DFT results

GGA-PBEsol run on fluorite-type lanthanum dihydride (Fm-3m), -0.5% biaxial strain in the (001) plane (remark: without LO-TO splitting) finished: highest phonon wavenumber at q = 0 (without LO–TO splitting) = 968 cm^-1
GGA-PBEsol run on ZrPtGe (F-43m) (remark: without LO-TO splitting) finished: highest phonon wavenumber at q = 0 (without LO–TO splitting) = 212 cm^-1